Simulation summary

r²SCAN+rVV10 gives PaSrLi₂Cl₈ in #65 a magnetic moment at the Pa site of 0.92 μ_B.

r²SCAN+rVV10 predicts that Ga₄SrTe₇ in #31 has a minimum gallium–tellurium bond distance d_min of 2.59 Å and a minimum strontium–tellurium bond distance d_min of 3.35 Å.

r2SCAN gives GaZnPt₂Sc₄ in #166 an avg. Bader charge (Sc) of 1.59 e, an avg. Bader charge (Pt) of -2.29 e, an avg. Bader charge (Zn) of -0.78 e and an avg. Bader charge (Ga) of -0.99 e.

r2SCAN predicts that W₅V₈ in #166 has a plasma energy ħω_p of 2.50 eV, a Fermi velocity vF (rms) of 2.58 ×10⁵ m/s, a ρλ of 22.8 ×10⁻¹⁶ Ω m², a minimum plasma frequency of 2.47 eV, a ħω_p (max) of 2.51 eV and a figure of merit ρλ along the optimal transport axis of 21.5 ×10⁻¹⁶ Ω m².

r2SCAN gives BaRhIn2 in Cmcm a R(450 nm) of 45 %, a R(550 nm) of 48 %, a R(633 nm) of 53 % and a R(650 nm) of 54 %.

r²SCAN+U gives Na₃GdMn₃O₁₅As₃ in #176 an electron effective mass for density of states calculations of 3.7 m₀, a CB effective density of states at 300 K of 1.8e+20 cm^-3, an E(next same-spin CB) − E(lowest CB) of 0.00 eV, an absolute energy difference between the majority- and minority-spin conduction band edges of 1.39 eV, a hole eff. mass of 5.6 m₀ and a hole density-of-states effective mass of 4.9 m₀.

r2SCAN predicts that GaCo₆V in #123 has a σ_abs/V for a small spherical nanoparticle in water at λ = 400–700 nm of 12 μm²/μm³ and a σ_abs/V for a small spherical nanoparticle in water at λ = 700–1350 nm of 3.2 μm²/μm³.

HSE06 gives Ru₃Ba₄O₁₀ in #139 a theoretical energy band gap of 0.00 eV.

r²SCAN+rVV10 gives Rb3U3GeSe8 in R-3m a magnetic moment at the U site of 2.24 μ_B.

r2SCAN predicts that Cu₂CeLaGe₂ in #164 has a per-atom electron population of the occupied Ce(4f) states of 1.2, an occupied Ce 4f band center relative to the Fermi level of -0.33 eV, a per-atom electron population of the occupied Cu(3d) states of 9.7, an occupied Cu 3d band center relative to the Fermi level of -3.33 eV, a per-atom electron population of the occupied Ge(4s) states of 1.4 and an occupied Ge 4s band center relative to the Fermi level of -8.59 eV.

r2SCAN gives Ga₄YbGe₂ in #108 a worst-axis resistivity scaling figure of merit ρ0 × λ of 44.2 ×10⁻¹⁶ Ω m².

r2SCAN gives La3Os2O10 in C2/m an electron effective mass for density of states calculations of 12 m₀, a CB effective density of states at 300 K of 1e+21 cm^-3, an E(next same-spin CB) − E(lowest CB) of 0.05 eV, a hole eff. mass of 7.5 m₀, a hole density-of-states effective mass of 6.7 m₀ and an effective valence band density of states (300 K) of 4.3e+20 cm^-3.